Simulation summary

| compound | space group | case | functional | remark | result | experiment |
|---|---|---|---|---|---|---|
| TaNbGa6 | C2/m | neutral Ga vacancy (VGa) (next to 8 Ga, 1 Nb and 3 Ta), 24-site supercell | PBE | - | average outward movement of the atoms coordinating the defect site -0.083 Å; maximum change in position of a host atom 0.184 Å | - |
| CsICl2(11-20) slab | R-3m | t_film = 9.0 Å | PET-MAD-S 1.6 (machine-learned potential) | - | surface energy σ 0.09 J/m² | - |
| Ga2TeSe | Cm | - | PBE+D3(BJ) | - | mean atomic volume 27.3 Å³ per atom | - |
| Sr6N2BiSb | Fm-3m | - | PBE | - | mass density 5.115 g/cm3; average nearest-neighbor distance 2.835 Å; lattice constant a 10.47 Å; average distance from Sb to its 12 nearest neighbors 3.703 Å; average distance from Bi to its 12 nearest neighbors 3.703 Å | - |
| SnGeSi10 | Cm | neutral interstitial Ge (Ge(i)), 36-atom cell, chemical potentials of the pure elements | r2SCAN | doubtful | ΔEf 3.97 eV | - |
| Ga2AlSb3(100) slab | Imm2 | t_film = 4.4 Å | PBE | - | ionisation energy 4.92 eV | - |
| Nb2WMoS8 | P-6m2 | substitutional Sb impurity at the S site (SbS) (site 1 of 4), sublattice concentration 1/24 | PET-OMAD-S (machine-learned potential) | doubtful: it includes the strain energy of another functional's geometry | substitutional energy 2.08 eV | - |
| Hf3Ru3BiAs2 | P3 | - | PBE | - | average DOS within approximately ±0.4 eV of the Fermi level 0.511 states/eV per atom | - |
| C54 TiSi2 | Fddd | Sb substituting for Si, under +2.4% of biaxial strain in the (001) plane, 25% Sb | PBE | - | lattice constant a 4.919 Å; unit cell dimension b 8.463 Å; lattice parameter c 8.973 Å; mean dopant-site bond length (CN = 10) 2.765 Å; volume change per atom 5.411 % | - |
| fcc Pt | - | neutral lattice vacancy (VPt), 27-atom cell, chemical potentials of the pure elements | vdW-DF2 | doubtful: it includes the strain energy of another functional's geometry | ΔEf -0.79 eV | Pt (fcc, Fm-3m): vacancy formation energy = 1.5 eV |
| Sn2CGe(11-20) slab | R3m | t_film = 7.7 Å | PET-OMat-S (machine-learned potential) | - | surface energy σ 0.48 J/m² | - |
| ZnSe | - | (110)-oriented slab, ca. 10 Å thick, outermost selenium exchanged for sulfur | revPBE | - | E_vac − E_CBM 3.81 eV | - |
| RuRhCoAl3 | Amm2 | - | PBE | doubtful: it includes the strain energy of another functional's geometry | ΔHf -0.78 eV per atom | - |
| layered LiTiO2 | - | substitutional Zn impurity at the Li site (ZnLi), sublattice concentration 1/7 | PBEsol | - | average DOS within approximately ±0.4 eV of the Fermi level 0.356 states/eV per atom | - |
| MnZnPd2 | Pmmm | - | PBE | - | average DOS within approximately ±0.2 eV of the Fermi level 0.308 states/eV per atom; mean magnitude of the group velocity on the Fermi surface 6.288 10⁵ m/s; electron spin polarization in an energy window around EF -14.66 %; maximum local spin moment 3.801 μB | - |
| cubic Ag2O | - | - | PBE | - | bulk elastic modulus 70 GPa | - |
| ZrTiSi2(100) slab | Pmn21 | t_film = 3.7 Å | PBE | - | surface energy σ 1.88 J/m² | - |
| zinc-blende CdS | F-43m | (110) surface, 6.3 Å film | PBE+D3(BJ) | - | ionisation energy 5.91 eV | CdS (phase not stated): ionisation energy = 6.7 eV (single crystal, (110) face, 1x1 surface) |
| CoNi(10-10) slab | R-3m | t_film = 4.9 Å | PBEsol | - | average DOS within approximately ±0.2 eV of the Fermi level 1.394 states/eV per atom; electron spin polarization in an energy window around EF -76.87 %; maximum local spin moment 1.830 μB | - |
| GaAl3PSb2As | Pm | - | PET-MAD-S 1.6 (machine-learned potential) | - | mean atomic volume 25.3 Å³ per atom | - |
| wurtzite MgO(10-10) slab | P63mc | t_film = 11.5 Å | LDA | - | E_vac − E_CBM 2.77 eV | MgO (Fm-3m): electron affinity = 1.2 eV |
| BN | - | 2D sheet | LDA | - | ionisation energy 6.09 eV | - |
| Ta4WC5(010) slab | Immm | t_film = 6.6 Å | PBEsol | - | surface energy σ 1.78 J/m² | - |
| SnPtSe4 | P-3m1 | - | PBE+D3(BJ) | doubtful: it relaxed to a cell whose proportions differ from the given one's by over 8% | average DOS within approximately ±0.4 eV of the Fermi level 0.213 states/eV per atom | - |